Computed values

- Nb2S5Se2TeW2 (Pm), +3.38% shear strain between [010] and [100]: PBE+D3(BJ) density of states within about 0.4 eV of the Fermi level 0.340 states/eV per atom, energy relative to the unstrained cell 4.621 meV/atom, shear stress 2.183 GPa
- Ba3SrTe4 (Pm-3m), +2% uniaxial strain along [110], other dimensions held: DFT-PBEsol static permittivity 13.7